crystal & symmetry & case & functional & T$_{C}$ from linear-response J$_{ij}$ [K] & experiment \\
\hline
Ca2CrRuO6 & P21/c & transition: Curie & r2SCAN linear response, Monte Carlo & 419 & - \\
KBaFe$_{2}$O$_{6}$ & No. 123 & transition: Curie & r2SCAN linear response, Monte Carlo & 720 & - \\
FeAuF$_{6}$ & No. 225 & - & r2SCAN linear response, Monte Carlo & 823 & - \\
Ni3Fe3Se5S3 & Cm & transition: Curie & r2SCAN linear response, Monte Carlo & 978 & - \\
Fe3O4 & I41/amd & transition: Curie & PBE+U linear response, Monte Carlo & 277 & Fe3O4 (Fd-3m): Curie temperature 858 K (bulk) \\
Sr2CrRuO6 & P63mc & transition: Curie & r2SCAN linear response, Monte Carlo & 674 & - \\
NaCuNiF$_{6}$ & No. 146 & transition: Curie & PBE+U linear response, Monte Carlo & 544 & - \\
CdFe$_{2}$Se$_{4}$ & No. 82 & transition: Curie & r2SCAN linear response, Monte Carlo & 844 & - \\